- clean GaN(101̄0) surface, ordered monolayer of the phosphonic acid C4H11O3P (R-PO(OH)2 → RPO3H* + H*, R = butyl, H* on a surface anion), areal density 3.04 nm⁻², 1-molecule supercell: rev-vdW-DF2 (remark: not checked against measurements; protons moved, so the layer isn't quite the equation's product) reaction energy per molecule relative to the uncoated surface and gas-phase molecules (negative = favorable) -5.43 eV, SAM formation energy per area vs the unfunctionalized surface and gas-phase precursor (favorable when negative) -16.5 eV/nm²
- clean RuAl(110) surface, ordered monolayer of the thiol C6HF5S (R-SH → RS* + ½ H2, R = pentafluorophenyl), areal density 3.99 nm⁻², 2-molecule supercell: BEEF-vdW on rev-vdW-DF2 geometries (remark: not checked against measurements; r2SCAN+rVV10's magnetism here may be an artefact; a packing with broken molecules is lower, so the layer may not last) reaction energy per molecule relative to the uncoated surface and gas-phase molecules (negative = favorable) -1.78 eV
- bare anatase TiO₂(101) slab, ordered monolayer of the alcohol C10H5F17O (R-OH → RO* + H*, R = 1H,1H,2H,2H-perfluorodecyl, H* on a surface anion), areal density 2.07 nm⁻², 2-molecule supercell: BEEF-vdW on rev-vdW-DF2 geometries (remark: not checked against measurements) reaction energy per molecule relative to the uncoated surface and gas-phase molecules (negative = favorable) -1.39 eV
- bare AlN(10-10), ordered monolayer of the carboxylic acid C13H23F3O2 (R-COOH → RCOO* + H*, R = 12,12,12-trifluorododecyl, H* on a surface anion), 3.24 molecules per nm², 1 per cell: BEEF-vdW on rev-vdW-DF2 geometries (remark: not checked against measurements) reaction energy per molecule relative to the uncoated surface and gas-phase molecules (negative = favorable) -5.23 eV
- adsorbate-free Al(111) surface, ordered monolayer of the thiol C18H38S (R-SH → RS* + ½ H2, R = octadecyl), areal density 3.63 nm⁻², 1-molecule supercell: optB88-vdW on rev-vdW-DF2 geometries (remark: not checked against measurements; a thicker slab binds a little more weakly) reaction energy per molecule relative to the uncoated surface and gas-phase molecules (negative = favorable) -3.33 eV
- clean ZrN(100) surface, ordered monolayer of the phosphonic acid C12H27O3P (R-PO(OH)2 → RPO3H* + ½ H2, R = dodecyl), areal density 4.77 nm⁻², 1-molecule supercell: BEEF-vdW on rev-vdW-DF2 geometries (remark: not checked against measurements) reaction energy per molecule relative to the uncoated surface and gas-phase molecules (negative = favorable) -4.31 eV, surface work function prior to functionalisation 2.72 eV
- bare Pt(111), ordered monolayer of the sulfonic acid C4H10O3S (R-SO3H → RSO3* + ½ H2, R = butyl), 3.75 molecules per nm², 1 per cell: r²SCAN+rVV10 on rev-vdW-DF2 geometries (remark: not checked against measurements) reaction energy per molecule relative to the uncoated surface and gas-phase molecules (negative = favorable) -0.91 eV, surface work function prior to functionalisation 5.85 eV
- bare RuO2(110), ordered monolayer of the thiol C18H38S (R-SH → RS* + H*, R = octadecyl, H* on a surface anion), 5.1 molecules per nm², 2 per cell: rev-vdW-DF2 (remark: not checked against measurements; r2SCAN+rVV10's magnetism here may be an artefact; without spin, though the layer may be magnetic) reaction energy per molecule relative to the uncoated surface and gas-phase molecules (negative = favorable) -3.20 eV, SAM formation energy per area vs the unfunctionalized surface and gas-phase precursor (favorable when negative) -16.3 eV/nm²